Simulation summary

r²SCAN+rVV10 with HSE06 band edges predicts that Te on the Al site in tetragonal lithium aluminum telluride (LiAlTe₂) (#122) (growth conditions giving the lowest defect formation energy) has a formation energy with Fermi level at valence band top (charge +3) of 0.53 eV, a formation energy with Fermi level at valence band top (charge +2) of 0.86 eV, a formation energy with Fermi level at valence band top (charge +1) of 0.60 eV, a formation energy with Fermi level at valence band top (charge 0) of 1.61 eV, a formation energy with Fermi level at valence band top (charge -1) of 3.12 eV and a formation energy with Fermi level at valence band top (charge -2) of 5.55 eV.